compound; symmetry; case; functional; surface energy γ [J m-2]
MgO3Zn2; P-3m1, No. 164; (11-20)-oriented surface, 9.0 Å thick film; r²SCAN+D3(BJ)-ATM; 2.13
GeRu5Ti4; P4/mmm, No. 123; (101)-oriented surface, 11.9 Å thick film; PBEsol; 3.05